[r2SCAN+rVV10] C7H15B10N (space group P-1, #2): E above hull = 202 meV/atom, cohesive energy Ec = 4.83 eV per atom, density = 1.27 g/cm3
[r2SCAN] BCu2S3 (space group Cmc2_1, #36): volume-normalized absorption cross section of a small nanosphere in water (400–700 nm) = 3.7 μm²/μm³, volume-normalized absorption cross section of a small nanosphere in water (700–1350 nm) = 23 μm²/μm³